Simulation summary

We ran PET-MAD-S 1.6 (machine-learned potential) on triclinic Pt4S4Si3Sn (P1) and found that its modulus of rigidity (Hill average) is 80.91 GPa, its polycrystalline Young's modulus (Hill) is 203.7 GPa, its Γ-point frequency of the computational cell's topmost phonon branch is 407.9 cm-1, its ΔE_mix vs. Pca21 PtSiS and Pca21 PtSnS is 36.59 meV atom⁻¹, its VRH Poisson's ratio is 0.259 and its speed of sound (longitudinal, polycrystalline) is 5.277 km s⁻¹.